## Na₄LaNp₃Se₈ in #166, recoil-free γ-ray resonance absorption by neptunium-237
r2SCAN+rVV10 results
isomer shift against NpAl2 (Np): 23 mm/s